- ZrCuGa [P-6m2], (11-20) surface, 4.1 Å film: HSE06 density of states within about 0.2 eV of the Fermi level 0.839 states/eV per atom